First-principles data

Calculations on K₂AuCuTe₂ in C2/m, #12 with DFT-HSE06 yield a calculated band gap of 2.1 eV.
With DFT-PBEsol, we obtain for TaOsRh₂ in P4/mmm, #123 (remark: doubtful: differences from other cells or methods may come from unequal k-meshes, smearings or other settings) a lowest optical phonon at the zone centre (negative if imaginary) of 129.5 cm⁻¹.
With DFT-PBEsol, we obtain for Al₅AsSb₄ in I4̄, #82 (at 0.5 gigapascals) a volume of 28 Å³ per atom.
With mTASK, we obtain for ScInN2 in P4/nmm (+1.5% biaxial strain in the (001) plane) a calculated smallest direct gap of 1.673 eV.
With DFT-PBEsol, we obtain for SrLa₂TiO₆ in R3̄, #148 a calculated smallest direct gap of 3.277 eV.
With DFT-r2SCAN, we obtain for Rb₃K₃OTe₂ in Fmm2, #42 a static dielectric constant of 9.
Calculations on Zn₃Cd in Pm3̄m, #221 with r2SCAN+rVV10+SOC yield a volume of 16 Å³ per atom.
With r2SCAN-L, we obtain for V3Mo3Au2 in R32 (remark: doubtful) a density of states within about 0.2 eV of the Fermi level of 1.031 states/eV per atom.
With DFT-r2SCAN, we obtain for β-WB (+1% strain along [001], no Poisson relaxation) a lowest optical phonon at the zone centre (negative if imaginary) of 156.0 cm⁻¹.
Calculations on IrGe2 in Pnnm with DFT-PBEsol yield a longitudinal speed of sound in a polycrystal of 4.741 km/s, a transverse speed of sound in a polycrystal of 2.531 km/s and an elastic Debye temperature of 327.9 K.
Calculations on MgHgSn₂As₂P₂ in C2, #5 with DFT-HSE06 yield a volume of 26 Å³ per atom.
With SG4, we obtain for Pd₃Ni₃Ge₂Si in P6̄2m, #189 a volume of 13 Å³ per atom.
Calculations on KNaZnO₂ in C2/c, #15 with optB88-vdW yield a calculated smallest direct gap of 1.908 eV.
With DFT-HSE06, we obtain for PbFe₂S₄ in I4/m, #87 a calculated smallest direct gap of 2.191 eV and a largest spin moment on one atom of 3.726 μB.
With DFT-HSE06, we obtain for RbAu₃S₂ in P3̄m1, #164 (remark: doubtful: two programs disagree under PBEsol) a mean distance from the S site to its 3 nearest neighbours of 2.324 Å.
With MACE-MPA-0 (machine-learned potential), we obtain for Ga2AlB2P5 in Cm an elastic Debye temperature of 476.3 K.
With DFT-r2SCAN, we obtain for WSi₅C₆ in P3m1, #156 (remark: without LO-TO splitting) a highest zone-center phonon of 906 cm⁻¹.
Calculations on YAgS2 in C2/m with DFT-PBEsol yield an elastic Debye temperature of 256.1 K.
Calculations on SrPdO₃ in P6₃mc, #186 with DFT-HSE06 yield a density of 5.726 g/cm³, a mean distance to the nearest neighbour of 2.088 Å, a lattice constant a of 5.533 Å, a lattice constant c of 5.295 Å and a mean distance from the Pd site to its 6 nearest neighbours of 1.987 Å.
With PET-OMat-S (machine-learned potential), we obtain for Mg₂YCo₂ in I4/mmm, #139 a bulk modulus of 72 GPa.
Calculations on AlBP₂ in P4̄m2, #115 (cell parameters taken from AlBAs₂) with r2SCAN0 yield a calculated band gap of 2.4 eV.
With HSEsol, we obtain for Zr6InGa2N3 in C2/m a volume of 16 Å³ per atom.
With DFT-r2SCAN, we obtain for WRuN in C2/m, #12 a density of 14.40 g/cm³, a mean distance to the nearest neighbour of 2.137 Å, a lattice constant a of 10.02 Å, a lattice constant b of 2.839 Å, a lattice constant c of 4.906 Å and a β of the conventional cell of 98.74 °.
Calculations on SnGeSi₂O₈ in Immm, #71 with PET-OMAD-S (machine-learned potential) yield a bulk modulus of 245 GPa.